First-principles data

Task: estimate the r²SCAN+D3(BJ) result for neutral H in an interstitial position (H_i) in ordered Cs0.5K0.5Ag2Cl2I0.5Br0.5 [Pm, No. 6] (24-atom supercell, referenced to the pure elements).
Answer: formation energy 1.4 eV

Q: What does PBEsol give for a neutral Cu vacancy (V_Cu) (site 4 of 4) in indium copper oxide (InCu7O4) [C2/m, No. 12] (24-atom supercell, referenced to the pure elements)?
A: The formation energy is 0.4 eV.

Task: estimate the PBEsol result for a sheet of HfZrP2I2.
Answer: electron affinity 4.4 eV

Task: estimate the PBEsol result for the (110) facet of rocksalt KF (thickness t = 7.5 Å).
Answer: ionization potential 5.6 eV
In the lab, KF (Fm-3m) shows an ionisation energy of 10.44 eV (photoelectric threshold).

Q: What does PBEsol give for the (001) surface of alpha-cristobalite GeO2 [P41212] (9.1 Å film)?
A: The electron affinity is 6.1 eV.

Q: What does r2SCAN give for ordered Si0.375Ge0.625 [Cm, No. 8]?
A: The computed widest gap near the Fermi level is 0.432 eV and the computed gap between filled and empty levels is 0.432 eV.

Task: estimate the revPBE result for the (001) facet of wolframite-type NiWO4 (thickness t = 5.0 Å).
Answer: largest spin moment on one atom 1.591 μB

Task: estimate the PBE result for the (110) facet of fluorite-type SrCl2 [Fm-3m, No. 225] (thickness t = 22.0 Å).
Answer: ionization potential 6.0 eV

Q: What does PBE give for cadmium zinc oxide (CdZn2O3) [P3m1, No. 156]?
A: The lattice constant a is 3.368 Å, the lattice constant c is 8.443 Å, the density is 5.830 g/cm³, the mean distance to the nearest neighbour is 2.024 Å and the mean distance from Cd to its 4 nearest neighbours is 2.195 Å.

Task: estimate the r²SCAN+rVV10 result for K3NaTeSeO8 [P3m1].
Answer: formation energy -1.6 eV/atom

Task: estimate the r²SCAN+D3(BJ) result for BaSrZn2O2S2 [Amm2].
Answer: electron effective mass 0.43 m_e

Task: estimate the rev-vdW-DF2 result for Si6Ge3CSn2 [Cm, No. 8].
Answer: volume 22 Å³/atom

Task: estimate the HSE06@PBE result for a (001)-oriented slab of indium tantalum oxide (InTaO4) (thickness ≈ 8 Å, Te substituted for the outermost O).
Answer: ionization potential 5.0 eV

Task: estimate the GW (G₀W₀@PBE) result for ordered Sn0.25Ge0.25Si0.5O2 [Pm, No. 6].
Answer: computed band gap 4.5 eV

Task: estimate the PW91 result for ordered Hf0.5Zr0.5N [P4/mmm, No. 123] (remark: doubtful: it includes the strain energy of another functional's geometry).
Answer: formation energy -1.8 eV/atom

Q: What does LDA give for TiNbRuAl2 [I4mm] (remark: doubtful: it includes the strain energy of another functional's geometry)?
A: The formation energy is -0.4 eV/atom.

Task: estimate the PBE result for a neutral H interstitial in ScTaCo2 [P4/mmm] (32-atom cell, from the pure elements).
Answer: formation energy -0.5 eV

Task: estimate the PBE result for the (100) facet of ordered ZnSe0.8Te0.2 [I-4m2, No. 119] (thickness t = 4.1 Å).
Answer: mean distance to the nearest neighbour 2.420 Å, distance between the film's outermost nuclei 3.021 Å and shortest distance between two atoms 2.392 Å

Q: What does LDA give for a neutral C vacancy (V_C) (site 1 of 8) in TiSiC2 [P3m1, No. 156] (48-atom supercell, referenced to the pure elements) (remark: doubtful: it includes the strain energy of another functional's geometry)?
A: The formation energy is 1.2 eV.

Task: estimate the r2SCAN result for neutral B in an interstitial position (B_i) in copper hydride (Cu2H) [C2/m, No. 12] (calculated in a cell of 36 atoms).
Answer: density of states within about 0.4 eV of the Fermi level 0.163 states/eV per atom

Task: estimate the HSEsol result for potassium indium telluride (KInTe2) [I4/mcm, No. 140].
Answer: computed band gap 1.6 eV

Task: estimate the rSCAN result for calcium zirconium niobium oxide (CaZrNb2O8) [C2, No. 5].
Answer: computed band gap 3.6 eV

Task: estimate the PBE result for the (101) surface of Ir2ZnB2 [I4/mmm] (8.7 Å film).
Answer: surface energy 2.1 J/m2

Task: estimate the PBEsol result for intermetallic Mg2AuZnSn2 [R3m, No. 160].
Answer: lattice constant a 4.507 Å and lattice constant c 22.22 Å